First-principles data

ωB97M-V without VV10//ωB97X-D3(BJ) gives gaseous CrCp(NH2) (name: amido(cyclopentadienyl)chromium) (remark: not checked against measurements) a mean electronic polarisability at zero frequency of 14.0 Å^3. GGA-PBEsol predicts that the band of the O-H stretch of OH bonded to three La (3 modes per cell) at the reacting site after the step O-H* + MoO2Cl2 → O-MoO2Cl* + HCl on hydroxylated h-La2O3(0001) slab carrying 10.0 OH groups per nm² (1.2 nm² surface cell) (remark: not checked against measurements; one of several forms of this termination; the product may have lower forms; rough, from few k-points) has an IIR per cell (in-plane, x + y) of 12 km/mol.